{"formula": "NiCu3Al6 intermetallic", "sg": "P3m1", "xc": "LDA", "N(E) within ~0.4 eV of EF [states/eV per atom]": 0.248}
{"formula": "La4SnAsS2", "sg": "P2/m", "xc": "HISS", "N(E) within ~0.4 eV of EF [states/eV per atom]": 0.249}
{"formula": "Mg4As2N", "sg": "Fmmm", "xc": "vdW-DF3-opt2", "N(E) within ~0.4 eV of EF [states/eV per atom]": 0.481}
{"formula": "Al2Mo4W", "sg": "R3m", "xc": "r2SCAN+D3(BJ)", "N(E) within ~0.4 eV of EF [states/eV per atom]": 0.761, "E_mix (ref. Al2W5 and Al2Mo5, both R-3m) [meV per atom]": -18.42}
{"formula": "Zr9Mo3PdRh5 intermetallic", "sg": "P312", "case": "dopants far apart", "xc": "r2SCAN", "N(E) within ~0.4 eV of EF [states/eV per atom]": 0.573, "pair interaction energy (negative = attractive) [eV]": -0.080}
{"formula": "cobalt aluminum silicide (CoAl6Si2)", "sg": "P-62m", "xc": "TASK", "N(E) within ~0.4 eV of EF [states/eV per atom]": 0.192}
{"formula": "GdAu2Si2", "sg": "P4/nmm", "xc": "PBEsol", "N(E) within ~0.4 eV of EF [states/eV per atom]": 0.784, "spin polarization P close to the Fermi level [%]": -59.82, "largest atomic spin magnetic moment [Bohr magnetons]": 6.967}
{"formula": "MgYCu2", "sg": "Fm-3m", "case": "Pd substituting for Cu, 12.5% Pd", "xc": "MS2", "N(E) within ~0.4 eV of EF [states/eV per atom]": 0.622}
{"formula": "uranium rhenium silicide (U4Re7Si6)", "sg": "Im-3m", "xc": "BEEF-vdW", "N(E) within ~0.4 eV of EF [states/eV per atom]": 0.942}
{"formula": "SrHfIr2Al intermetallic", "sg": "I-4m2", "case": "neutral Ir vacancy defect, cell size N_atoms = 25", "xc": "r2SCAN", "N(E) within ~0.4 eV of EF [states/eV per atom]": 0.523}
{"formula": "Hf6BGe2", "sg": "P31m", "xc": "HSE12s", "N(E) within ~0.4 eV of EF [states/eV per atom]": 0.442}
{"formula": "Zr5TeS3", "sg": "Cm", "xc": "r2SCAN", "N(E) within ~0.4 eV of EF [states/eV per atom]": 0.604, "E_mix (ref. Zr5Te4 and Zr5S4, both I4/m) [meV per atom]": 9.187}